BaLu2O2 [I4/mmm] by SevenNet-0 (machine-learned potential) => average volume per atom 24 Å³/atom
Cs2AgCuTe2 [P-6m2] by vdW-DF-cx => average volume per atom 34 Å³/atom